DFT results

We ran DFT-HSE06 on a Si dangling-bond site (neighbours: two C, one O) near the SiO2-on-3C-SiC(001) interface (0.8 Å into the 3C-SiC from interface 1, total charge +1, reaction: Si-H + H on an anion → bare Si + H2) (remark: one path at one site in one model; a higher saddle may be missing; this method missed its lab check) and found that its energy of the transition state relative to the neutral dangling bond alone, H2 in the gas and a hole at the valence edge of 3C-SiC is -0.62 eV.